a 4-atom Ag cluster on Si(100)-(2×1), with one H on each dimer atom, lowest form found, unreacted with the surface
functional: r2SCAN+rVV10
remark: this method missed its lab check; rests on an intact structure that is metastable against reacting with the surface; the flat form isn't level
per-atom dissociation energy of the supported cluster into isolated adatoms: 0.61 eV
detachment energy of one atom to an isolated adatom: 1.11 eV
per-atom energy with the bulk metal as zero: 1.36 eV
per-atom atomisation energy of the adsorbed cluster into gas-phase atoms, leaving the clean slab: 1.81 eV
ΔE of fission into supported clusters of size 2 and 2: 0.87 eV